{"formula": "Ni4Al", "sg": "I4/m", "case": "(001) surface, 7.1 Å film", "xc": "r2SCAN", "work function [eV]": 4.81}
{"formula": "Mn₂FeGa", "case": "slab model of the (110) surface, ca. 8 Å thick", "xc": "r2SCAN", "remark": "doubtful", "work function [eV]": 4.51}
{"formula": "Hf₂Ti₄In₃", "sg": "C2/m, No. 12", "case": "neutral antisite indium on the titanium sublattice (InTi) (next to 2 Hf, 4 In and 6 Ti), calculated in a cell of 27 atoms", "xc": "r2SCAN", "mean outward shift of the defect site's first shell of neighbours [Å]": 0.056, "largest shift of a host atom [Å]": 0.104}
{"formula": "RhCu3Al6", "sg": "P3m1", "xc": "SG4", "remark": "doubtful: it includes the strain energy of another functional's geometry", "formation energy [eV/atom]": -0.38}
{"formula": "TiMoS₄", "sg": "Cm, No. 8", "case": "free-standing 2D crystal, number of layers: 2", "xc": "r²SCAN+D3(BJ)", "remark": "doubtful", "ionization energy [eV]": 6.34}
{"formula": "Ta₄FeRh", "sg": "P4/mcc, No. 124", "case": "(101) slab, 7.8 Å thin film", "xc": "HSE06", "theoretical band gap [eV]": 0.00}
{"formula": "SrNiSiN", "sg": "P4/nmm", "case": "C substituting for N, 1 in 8", "xc": "GAM", "remark": "doubtful: it includes the strain energy of another functional's geometry", "substitution energy [eV]": 2.73}
{"formula": "Na2ZnGe2S6", "sg": "Cc", "xc": "HSE06", "theoretical widest gap near the Fermi level [eV]": 3.517, "theoretical gap between filled and empty levels [eV]": 3.517, "lab value": "band gap 3.25 eV"}
{"formula": "Li₂BaAs₂", "sg": "I4/mmm, No. 139", "case": "(100) slab, 13.5 Å thin film", "xc": "PET-MAD-S 1.6 (machine-learned potential)", "surface energy [J/m2]": 0.95}
{"formula": "NbMoSSe3", "sg": "Pmm2", "case": "neutral Se-on-S antisite, 24-atom cell", "xc": "HISS", "density of states within about 0.4 eV of the Fermi level [states/eV per atom]": 0.248}
{"formula": "lanarkite-type dilead molybdate", "case": "hydrogen incorporated on the oxygen sublattice (HO) (site 3 of 4), 1 out of 20", "xc": "LDA", "net spin moment of the cell [μB]": 1}
{"formula": "FeCo₅Pd", "sg": "R3m, No. 160", "case": "(11-20) slab, 3.8 Å thin film", "xc": "PBEsol+DMFT", "largest lasting moment of a d shell in the paramagnet [μB]": 2.651, "largest instantaneous moment of a d shell [μB]": 2.848}
{"formula": "Y₃ScPt₄Ag₄", "sg": "Cm, No. 8", "xc": "BEEF-vdW", "density of states within about 0.4 eV of the Fermi level [states/eV per atom]": 0.492}
{"formula": "Fr₂AsOF₅", "sg": "I4mm, No. 107", "case": "(100) slab, 9.5 Å thin film", "xc": "TASK", "theoretical smallest direct gap [eV]": 5.118}
{"formula": "Sc5Pd4Zn", "sg": "P4/mmm", "case": "(110) surface, 9.2 Å film", "xc": "optPBE-vdW", "remark": "doubtful: it includes the strain energy of another functional's geometry", "surface energy [J/m2]": 1.29}
{"formula": "o-hafnium oxide", "sg": "Pca2₁, No. 29", "case": "yttrium incorporated on the hafnium sublattice (YHf), 25% Y-doped", "xc": "r2SCAN", "net spin moment of the cell [μB]": 1, "largest spin moment on one atom [μB]": 0.276}